{"compound": "m-hafnium oxide", "system": "Si-In pair (Si_Hf–In_Hf), charge 0, spin 1/2, about C1 symmetry", "method": "DD-PBE0 on HSE06 geometries", "remark": "a lower, rearranged state exists", "net spin on all the Hf atoms [electrons]": -0.02, "net spin on all the In atoms [electrons]": 0.00, "net spin on all the O atoms [electrons]": 1.02, "net spin on all the Si atoms [electrons]": 0.00}